At the GGA-PBEsol level, a Te atom occupying a P lattice site (Te_P) in LaPd₄P₂ (P4₂/mnm, tetragonal) (1/8 substitution) shows a substitutional energy of 0.8 eV. According to r²SCAN, the (010) surface of Sr2N2F (C2/c) (6.3 Å film) has a WF of 2.2 eV. At the r²SCAN level, a Hf atom occupying a Ti lattice site (Hf_Ti) in TiTa₆W (Pm3̄, cubic) (1/4 substitution) shows a unit cell dimension a of 5.246 Å, an average distance from the dopant site to its 12 nearest neighbors of 2.983 Å and a ΔV_atom/V_atom of 0.801 %. At the PET-OMat-S (machine-learned potential) level, ZrMo₂Ga₄ (I4/mmm, tetragonal) shows a C44 of 72.45 GPa, an ω_max(Γ) of the simulation cell of 290.3 cm^-1, a ν_VRH of 0.249, a longitudinal acoustic velocity (polycrystalline average) of 5.624 km s⁻¹, a polycrystalline transverse sound velocity of 3.250 km s⁻¹ and a Debye temperature from elastic constants of 422.7 K. At the GGA-PBEsol level, a neutral O vacancy (site 3 of 3) in Ga2O3 (R3m) (35-atom cell, Ga-rich) shows a formation energy of 1.8 eV. According to HSE, an As atom occupying an O lattice site (As_O) in zircon gadolinium orthovanadate (1/24 substitution) (remark: doubtful) has a computed maximum bandgap in the neighbourhood of the Fermi energy of 1.298 eV. According to DFT-LDA, Ti₃Pd₃Ge₂Si (P6̄2m, hexagonal) (remark: doubtful: it includes the strain energy of another functional's geometry) has a formation energy from the elements of -0.8 eV per atom. At the r²SCAN level, Ta₃Nb₄ (I4/mmm, tetragonal) shows a unit cell dimension a of 3.306 Å and a lattice parameter c of 23.10 Å. At the HISS level, NiCuAl₂(110) (Fm3̄m, cubic) (film 4.1 angstroms in thickness) shows a computed band gap E_g of 0.0 eV. At the WC level, neutral antisite Sc on the Zn sublattice (Sc_Zn) in Sc₂NiZn₃ (R3̄m, rhombohedral) (24 atoms per supercell) shows a mean density of states in a window of roughly ±0.4 eV centred on E_F of 0.842 states/eV per atom. At the GGA-PBEsol level, InMnVF6 (P312) (remark: without LO-TO splitting) shows a highest optical phonon frequency at Γ of 472 cm^-1. At the DFT-LDA level, ScTi₃(001) (Cmcm, orthorhombic) (film 4.7 angstroms in thickness) shows a mean density of states in a window of roughly ±0.2 eV centred on E_F of 1.545 states/eV per atom. According to GGA-PBEsol, cerium diphosphide (P2₁/c, monoclinic) has a formation energy from the elements of -1.1 eV per atom. At the r2SCAN+rVV10 level, Sn₃PbSi₂ (I4̄m2, tetragonal) shows an atomic volume of 30 Å³ per atom. At the r²SCAN level, a neutral As monovacancy (V_As) (site 1 of 2) in In₂Ga₂PAs₃ (C2, monoclinic) (32-atom simulation cell, with respect to the elemental phases) shows a formation energy of 3.0 eV. At the r²SCAN level, V4WRu (P4/mmm) shows a formation energy from the elements of -0.2 eV per atom. At the r²SCAN level, a neutral Li interstitial in PbFCl-type CeOCl (P4/nmm) (24-atom cell, from the pure elements) (remark: doubtful: it includes the strain energy of another functional's geometry) shows a formation energy of -0.2 eV. At the TASK level, Cu₂Ga₂Te₃S (C2, monoclinic) shows a harmonic mean of the directional hole effective masses of 0.302 mₑ. At the PET-OMat-S (machine-learned potential) level, CoAuIn₃(112̄0) (P3m1, trigonal) (film 6.7 angstroms in thickness) shows a surface energy σ of 0.7 J m⁻². According to r²SCAN, a Te atom occupying a Br lattice site (Te_Br) (5-fold site) in K₂NiBr₅ (I4mm, tetragonal) (1/20 substitution) has a total magnetic moment per cell of 3 Bohr magnetons and a largest on-site spin moment of 1.069 Bohr magnetons. At the r2SCAN+D3(BJ) level, a neutral Au monovacancy (V_Au) in K₂AuBr₄ (P4/mmm, tetragonal) (28-atom simulation cell, with respect to the elemental phases) shows a formation energy of 0.4 eV. At the GGA-PBEsol level, FeCoPtNi(112̄0) (R3m, rhombohedral) (film 6.5 angstroms in thickness) shows a WF of 4.7 eV. According to GGA-PBEsol, a Mo atom occupying a Mn lattice site (Mo_Mn) in L21 MnCo₂Al (1/8 substitution) has a substitutional energy of 0.2 eV. According to HISS, Gd2S3-type scandium sesquioxide(100) (film 5.6 angstroms in thickness) has an E_vac − E_VBM of 8.3 eV.